Calculated properties

3C-SiC (F-43m) containing 1.5×10²¹ cm⁻³ of substitutional S_C (3.12% of the C sublattice), periodically repeated neutral dopants, lattice constants fixed at the undoped r2SCAN values, no SOC | DFT-r2SCAN (remark: the same calculation in HSE06 missed its lab check; the mass is rough, as the band is strongly mixed) | electron optical mass: 0.415 mₑ | intraband plasma frequency: 3.17 eV